Q: What does DFT (LDA) give for the neutral point defect Se(i) in Pd5Se8 (space group I-4m2) (26-atom cell)?
A: The density of states within about 0.4 eV of the Fermi level is 0.451 states/eV per atom.

Q: What does vdW-DF-cx give for the neutral point defect Al(Zn) in PtZn2Al (space group P6_3/mmc) (32-atom cell)?
A: The density of states within about 0.4 eV of the Fermi level is 0.203 states/eV per atom.

Q: What does hybrid DFT (HSE06) give for the (100) surface of SrMgPtGa2 (space group Imm2) (8.7 Å film)?
A: The density of states within about 0.2 eV of the Fermi level is 0.528 states/eV per atom.

Task: estimate the DFT (r2SCAN) result for the (11-20) surface of ordered In0.6Ga0.4As0.8Sb0.2 (space group R3m) (6.4 Å film).
Answer: calculated band gap 0.67 eV

Task: estimate the B3LYP result for the neutral point defect Se(Te) in ordered Rb2Se0.5Te0.5 (space group R-3m) (24-atom cell).
Answer: calculated widest gap near the Fermi level 2.854 eV and calculated gap between filled and empty levels 2.854 eV

Task: estimate the DFT (r2SCAN) result for ordered YAgTe0.5S1.5 (space group Cm).
Answer: bulk modulus 65 GPa

Task: estimate the DFT (LDA) result for the (100) surface of AgAlS2 (space group Pna2_1) (9.9 Å film).
Answer: ionization energy 6.21 eV

Q: What does DFT (r2SCAN) give for the (010) surface of AgAl3 (space group Pmmn) (6.0 Å film)?
A: The surface energy is 1.11 J/m2.